Simulation summary

CoIrCl6, sheet, +1.5% biaxial strain in its plane by PBE => average nearest-neighbor distance ⟨d_NN⟩ 2.296 Å, thickness excluding van der Waals radii 2.533 Å, shortest Ir–neighbor distance in the first coordination shell 2.362 Å, maximum first-shell Ir–neighbour separation r_max 2.362 Å
Fe13Mn3 (P4/mmm) by PBE => density of states within about 0.4 eV of the Fermi energy 1.080 states/eV per atom, spin polarisation near the Fermi level 42.98 %, largest atomic spin magnetic moment 2.285 Bohr magnetons
Hf2ZrTiO8 (C2/m), -0.75% biaxial strain in the (001) plane by PBE => cell volume per atom 12.2 Å³ per atom
γ-trisilicon tetranitride (Fd-3m), shear strain of +5.4% between the [001] and [110] directions by MACE-MPA-0+D3(BJ) (machine-learned potential) => elastic strain energy 26.36 meV atom⁻¹, σ_shear 18.52 GPa
Cd3SSeTe (P3m1) by r2SCAN => cell volume per atom 29.7 Å³ per atom
AlBN2 (P3m1) by GW (G0W0 from PBE) => calculated E_g 5.60 eV
Li2SrTa2Te7 (I4/mmm) by SevenNet-l3i5 (machine-learned potential) => cell volume per atom 27.7 Å³ per atom
TaNbRu5Co (Immm), uniaxial strain ∥ [100]: +1.5% by PBEsol => density of states within about 0.2 eV of the Fermi energy 1.185 states/eV per atom
Sc2InGaO6 (P-6m2) by PBEsol => lattice parameter a 3.407 Å, c 11.84 Å, density ρ 5.166 g/cm3, average nearest-neighbor distance ⟨d_NN⟩ 2.028 Å
elemental potassium (Im-3m) by PBE => density ρ 0.881 g/cm3, average nearest-neighbor distance ⟨d_NN⟩ 4.574 Å, lattice parameter a 5.281 Å, avg. NN distance at the K site (8 neighbors) 4.574 Å [experiment: density 860 kg/m³ (at STP), a = 5.33 Å (bcc)]
CdPbSSe (Pmm2) by LDA (remark: doubtful) => m_h* (harmonic average over directions) 0.722 mₑ
RbWN2F (P4/mmm) by r2SCAN => density of states within about 0.2 eV of the Fermi energy 0.322 states/eV per atom
GdCu2Sn2 (P4/nmm) by PBE+U => cell volume per atom 21.0 Å³ per atom
Cs2O6IBr (Cm), -2% isotropic strain within the (001) plane by PBEsol => low-frequency dielectric constant 6.7
Sn2CGe (P3m1) by LDA => E_f 0.73 eV/atom
NaLiBa2Bi2 (P-62m) by PBE => E_f -0.79 eV/atom